Calculated properties

| compound | space group | system | theory | remark | result |
|---|---|---|---|---|---|
| gaseous RhH(C2H4)(CH3)Cp | - | - | ωB97X-D3(BJ) | - | dipole moment 1.44 D |
| gas-phase reaction GaH2(SiMe3) → GaH + SiHMe3 | - | - | CCSD(T)//PBE0-D3(BJ) | not checked against measurements | activation enthalpy at 298 K (one step) 133.4 kJ/mol |
| the gas-phase reaction [AlMe2(OiPr)]2 → 2 AlMe2(OiPr) | - | - | a collision-limit estimate on r²SCAN-D4//PBE0-D3(BJ) | not checked against measurements | log10 of an upper bound on the high-pressure rate constant in s⁻¹ (200 °C) -7.0; log10 of an upper bound on the high-pressure rate constant in s⁻¹ (300 °C) -2.2; log10 of an upper bound on the high-pressure rate constant in s⁻¹ (400 °C) 1.1 |
| AgTe3 | Im-3m | geometry optimized at the r²SCAN level | PBEsol + Boltzmann transport with a constant mean free path | not checked against measurements; without dispersion, so weakly bound layers or chains may lie too far apart; the lattice has imaginary phonons at 295 K in one or more functionals | transverse orbital magnetoresistance Δρ/ρ (averaged over three axes, with field times mean free path at 100 T nm) 4.5 %; transverse orbital magnetoresistance Δρ/ρ (averaged over three axes, with field times mean free path at 1000 T nm) 66 %; longitudinal orbital magnetoresistance Δρ/ρ (averaged over three axes, with field times mean free path at 100 T nm) 1.5 %; longitudinal orbital magnetoresistance Δρ/ρ (averaged over three axes, with field times mean free path at 1000 T nm) 13 % |